Sn_Hf–Ba_Hf in monoclinic hafnium oxide (P2_1/c) was studied in HSE06 hybrid DFT (remark: the host may rearrange around Ba_Hf–Sn_Hf(+1); a lower state of Ba_Hf–Sn_Hf(+1) may be missing; the host may rearrange around Ba_Hf(+1); a lower state of Ba_Hf(+1) may be missing), where its pairing energy for Ba_Hf⁺ + Sn_Hf⁰ → (Ba_Hf–Sn_Hf)⁺ (positive means attraction) equals 0.60 eV.